DFT results

V$_2$ZrHfGe$_2$ (I4mm, tetragonal) | r2SCAN | average DOS within approximately ±0.2 eV of the Fermi level 0.486 states/eV per atom